Simulation summary

crystal & case & functional & remark & formation energy of the Ir self-interstitial [eV] \\
\hline
Ir self-diffusion along the coincidence interface of Ir(111) with Ti-terminated TiN(111) & matched at 16:13 surface cells, rotated by 13.9°, TiN strained by 0.8% and 0.8% & DFT-r2SCAN & this method missed its lab check; an idealized interface & 4.71 \\